At the r²SCAN level, tetragonal Ga2YLa (space group P4/mmm) shows a bulk resistivity times mean free path along the axis where the product is largest of 29.6 ×10⁻¹⁶ Ω m².
According to r²SCAN, Ir-193 Moessbauer spectrometry of tetragonal Ir2CrV (space group P4/mmm) has an Ir Mössbauer isomer shift with respect to iridium metal of 1.22 mm/s.
At the r2SCAN+rVV10 level, Cs2Sn2O3 (space group I213) shows an energy offset between the first and second valence bands of 1.34 eV.
According to r²SCAN, tetragonal Al2PtV (space group P4/mmm) has a mean Bader atomic volume of vanadium of 12.6 Å3, a mean Bader atomic volume of platinum of 27.7 Å3 and a mean Bader atomic volume of aluminum of 8.8 Å3.